Calculated properties

At the DFT-r2SCAN level, RbNpNbO6 in Imma shows a magnetization M of 0.00 μB per atom. At the DFT-r2SCAN level, LaCu2InO4 in P-3m1, no. 164 shows an energy separation between the two highest valence bands of 0.00 eV. At the DFT-r2SCAN level, FeRh6Cu in P4/mmm, no. 123 shows a real relative permittivity (n² − k²) at 633 nm of -28 and an ε2 at 633 nm of 34. At the DFT-r2SCAN level, Fe2PdPt3 in Fddd, no. 70 shows a ΔEf of -0.25 eV/atom. At the r2SCAN + spin-orbit coupling level, KScP2O7 in P21/c shows a VB spin splitting of 0.00 meV, a spin-splitting parameter α of the valence band of 0.00 eV Å, a conduction-band spin splitting of 0.00 meV and a coefficient α of the linear-in-k spin splitting in the conduction band of 0.00 eV Å. According to DFT-r2SCAN, Ta2NbMo in P4/mmm, no. 123 has a density of states at the Fermi level with spin-orbit coupling of 1.09 per eV per atom. According to DFT-r2SCAN, Ba2NiN2 in I4/mmm, no. 139 has a modulus of elasticity in shear of 26.4 GPa, a Young's modulus of 69.7 GPa, a Poisson ratio of 0.32, a D_calc of 5.60 g cm⁻³, a bulk modulus B of 64.1 GPa and a universal anisotropy index (5G_V/GR + KV/KR − 6) of 0.80. According to r2SCAN+U, Sc2VMoO6 in R3, no. 146 has an average spin moment ms per V site including the moments it induces of 2 μ_B and an average spin moment ms per Mo site including the moments it induces of 3 μ_B. According to DFT-r2SCAN, SrLaAu10 in Pmmm has a ρλ product along the least favorable axis of 25.5 ×10⁻¹⁶ Ω m². According to DFT-r2SCAN, LaPt3Ge in Cmcm has a nearest-neighbour Pt–Ge distance of 2.40 Å and a nearest-neighbour La–Pt distance of 2.96 Å. At the DFT-r2SCAN level, VCoPd in C2/m shows a 46 component of the elastic stiffness tensor in Voigt notation of -12.6 GPa. According to r2SCAN+rVV10, Y5Bi4S in I4/m has a nearest-neighbour Y–S distance of 2.91 Å and a nearest-neighbour Y–Bi distance of 3.07 Å.